According to r2SCAN+D3(BJ), a nanosheet of 1T-TiSe$_{2}$ (3-layer-thick film) has a density of states within about 0.2 eV of the Fermi level of 0.222 states/eV per atom.
According to optB88-vdW, Nb has a density of states within about 0.2 eV of the Fermi level of 1.517 states/eV per atom and a mean Fermi velocity of 5.615 10⁵ m/s.
At the LDA level, the (11$\bar{2}$0) facet of TiP (space group P6$_{3}$/mmc) (8.6 Å thick film) shows a density of states within about 0.2 eV of the Fermi level of 0.691 states/eV per atom.
According to vdW-DF-cx, the (001) facet of pyrite-type IrTe$_{2}$ (6.5 Å thick film) has a density of states within about 0.2 eV of the Fermi level of 0.979 states/eV per atom.